Calculated properties

Pt2Cu3Zn4 (C2/m)
functional: r2SCAN meta-GGA
average Bader volume of Pt: 19.3 Å³
average Bader volume of Cu: 11.8 Å³
average Bader volume of Zn: 11.2 Å³

Fe2Co3Ge (P-3m1)
functional: r2SCAN meta-GGA
interband part of Im ε(ω) at a photon energy of 0.5 eV: 15
interband part of Im ε(ω) at a photon energy of 0.75 eV: 9.1
interband part of Im ε(ω) at a photon energy of 1 eV: 12
interband part of Im ε(ω) at a photon energy of 1.25 eV: 18
interband part of Im ε(ω) at a photon energy of 1.5 eV: 23
interband part of Im ε(ω) at a photon energy of 2 eV: 21

Mo1 N3 Y1 (#63)
functional: HSE06 hybrid DFT
calculated direct gap E_g^dir: 1.79 eV
calculated E_gap with SO coupling: 1.52 eV

Ba3Ce2UP6 (C2/m)
functional: r²SCAN+rVV10
number of electrons in occupied 5p states per Ba atom: 6.0
barycentre of the filled part of the Ba 5p band referenced to the Fermi energy: -13.13 eV
number of electrons in occupied 5d states per Ce atom: 2.1
number of electrons in occupied 4f states per Ce atom: 1.0
barycentre of the filled part of the Ce 4f band referenced to the Fermi energy: -0.56 eV
number of electrons in occupied 6d states per U atom: 2.8